Simulation summary

PBE run on CCaN2 (#166), +1.2% uniaxial strain along [11-20] finished: electron effective mass = 0.62 m0
PBEsol run on Sr3AsCl3 (Pm-3m) finished: electron effective mass = 0.41 m0
PBE run on magnesium zinc selenide MgZn2Se3 (#25) finished: electron effective mass = 0.13 m0
WC run on CsY2CAs (P4mm) (remark: doubtful) finished: electron effective mass = 0.63 m0
PBE+D3(BJ) run on CGeOSr (#156) finished: electron effective mass = 0.16 m0
vdW-DF2 run on N8Si3Zr3 (#174) finished: electron effective mass = 0.51 m0
PBEsol run on Y2CH2 (#119) finished: electron effective mass = 1.59 m0
PBE run on defect chalcopyrite Ga2Se4Zn, +1% biaxial strain in the (001) plane finished: electron effective mass = 0.13 m0
PBEsol run on tetragonal O2Zr, +2.25% shear strain between [110] and [001] finished: electron effective mass = 0.77 m0
r2SCAN+rVV10 run on PbSSeSn (#38) (remark: doubtful) finished: electron effective mass = 0.22 m0
vdW-DF-cx run on rock-salt HRb (#225) (remark: doubtful: the differences between the cells may be largely numerical noise or rounding) finished: electron effective mass = 0.44 m0
PBEsol run on scandium gallium oxide ScGaO3 (#155) finished: electron effective mass = 0.44 m0
PBE run on LaGaO3 (Pm-3m) finished: electron effective mass = 0.63 m0
PBE run on CdZnMo2O8 (P2) finished: electron effective mass = 1.50 m0
PBEsol run on scandium gallium oxide ScGa3O6 (#8), +3% biaxial strain in the (001) plane finished: electron effective mass = 0.28 m0
SCAN run on GeHfO4 (#150), at 0.5 GPa finished: electron effective mass = 0.60 m0
optB86b-vdW run on lanthanum yttrium aluminum oxide LaYAl2O6 (#121), -4.5% uniaxial strain along [001], other dimensions held finished: electron effective mass = 0.63 m0
rev-vdW-DF2 run on MoSe2Te2W (#156), +1.5% uniaxial strain along [11-20] (remark: doubtful) finished: electron effective mass = 0.57 m0
r²SCAN run on ordered Sn0.5Si0.5O2 (#14), -2.4% biaxial strain in the (001) plane finished: electron effective mass = 0.33 m0
GFN1-xTB (tight binding) run on CSi (#156), +3% biaxial strain in the (10-10) plane, other dimensions held finished: electron effective mass = 0.64 m0; vs experiment: unstrained CSi (α, P63mc): electron mass = 0.6 m_e (averaged effective mass)
PBE run on lithium niobium bismuth oxide Li2NbBiO6 (#146), +2% uniaxial strain along [0001] finished: electron effective mass = 0.63 m0
PBE run on scheelite-type INaO4 (#88), +3% biaxial strain in the (001) plane, other dimensions held finished: electron effective mass = 0.58 m0
PBEsol run on O7P2Pb2 (#14), +1.5% biaxial strain in the (001) plane finished: electron effective mass = 0.88 m0
LDA run on BInN2 (#156), on the lattice of GaBN2 finished: electron effective mass = 0.33 m0
rev-vdW-DF2 run on WMoO6, sheet, +1.5% uniaxial strain along a shortest lattice vector, other dimensions held finished: electron effective mass = 0.48 m0
PBE run on NaLiNb2O4 (P-3m1) (remark: doubtful) finished: electron effective mass = 1.46 m0
PBEsol+SOC run on antifluorite K2Se (Fm-3m) finished: electron effective mass = 0.32 m0
PBEsol run on θ-Al2O3 (#12), -2% uniaxial strain along [001] finished: electron effective mass = 0.37 m0
revPBE run on GaB2As3 (Imm2), +0.5% biaxial strain in the (001) plane finished: electron effective mass = 0.29 m0
PBE run on KSrVO4 (Pnma), +3% biaxial strain in the (100) plane (remark: doubtful) finished: electron effective mass = 5.03 m0
PBE run on LiPC2O6 (R32) finished: electron effective mass = 2.10 m0
vdW-DF2 run on Ga5AlP5As (Cm) (remark: doubtful) finished: electron effective mass = 0.26 m0